First-principles data

Task: estimate the PBE result for the (111) facet of antifluorite Be₂B (t_film = 7.9 Å).
Answer: density of states within about 0.2 eV of the Fermi level 0.169 states/eV per atom